{"compound": "freestanding (011)-oriented nonpolar Pbcn HfO2 thin film with a thickness of 3 cation layers", "system": "indices defined for lattice constants 4.9, 5.7, 5.2 Å, nothing adsorbed", "method": "r2SCAN on r2SCAN+rVV10 geometries", "remark": "not checked against measurements; the film left that phase as it relaxed, and what it became depends on the search", "excess energy per surface area (mean of both faces, relative to the crystal) [J/m²]": 1.614, "energy relative to the bulk monoclinic (P21/c) phase [meV per cation]": 1363.5, "magnitude of the difference between its faces' vacuum levels [eV]": 0.00}
{"compound": "Pca2_1 Hf0.5Zr0.5O2 (001) slab in vacuum (6 cation layers)", "system": "polar axis c, Hf and Zr in alternate planes, with 1 × (O added as a peroxide) on each face per 26 Å² cell, faces named by its polarization as cut", "method": "one-shot HSE06 on r2SCAN+rVV10 orbitals and geometries", "remark": "not checked against measurements; the film left that phase as it relaxed, and what it became depends on the search", "excess energy per surface area (mean of both faces, relative to the crystal and free O2 at 0 K) [J/m²]": 1.500, "energy relative to the bulk monoclinic (P21/c) phase and free O2 at 0 K [meV per cation]": 479.4}
{"compound": "Pca2_1 ZrO2 (001) slab in vacuum (6 cation layers)", "system": "[001] polar axis, 1×2 in-plane cell, 3 OH⁻ per 53 Å² cell bound to the positive side, each balanced by one H⁺ bound to the negative side", "method": "HSE06 on r2SCAN+rVV10 geometries", "remark": "not checked against measurements; includes the effect of the field from its faces' net charge", "excess energy per surface area (mean of both faces, relative to the crystal and free H2O at 0 K) [J/m²]": 0.744, "energy relative to the bulk monoclinic (P21/c) phase and free H2O at 0 K [meV per cation]": 269.4}